Calculated properties

DFT (r2SCAN) run on L12 Al3Sc Σ5 (210)[001] symmetric tilt boundary with Cl replacing Al, solute coverage 2.68 atoms/nm² (remark: the solute changed the boundary's structure) finished: d_min(Cl-Al) = 2.37 Å, d_min(Cl-Sc) = 2.73 Å, extra boundary-normal displacement of the grains compared with the clean boundary (positive = expansion) = 0.26 Å